ZnSe, substitutional copper impurity at the zinc site (Cu_Zn); r2SCAN with HSE06 band edges + a polaron self-interaction correction (remark: this method missed its lab check on levels); zero phonon line (electron capture at charge 0) 1.30 eV; relaxation energy (electron capture at charge 0) 0.21 eV; mean phonon energy (electron capture at charge 0) 22 meV; lower bound on the Huang Rhys factor (electron capture at charge 0) 9.8; classical barrier to nonradiative capture (electron capture at charge 0) 1.40 eV; emission width at 300 K (electron capture at charge 0) 0.25 eV
zinc-blende SiC, substitutional beryllium impurity at the carbon site (Be_C); r2SCAN with HSE06 band edges (remark: an unsure finite-size correction; a charge may not be stable); zero phonon line (electron capture at charge +3) 1.23 eV; relaxation energy (electron capture at charge +3) 0.54 eV; mean phonon energy (electron capture at charge +3) 53 meV; lower bound on the Huang Rhys factor (electron capture at charge +3) 10.1; classical barrier to nonradiative capture (electron capture at charge +3) 0.22 eV; emission width at 300 K (electron capture at charge +3) 0.45 eV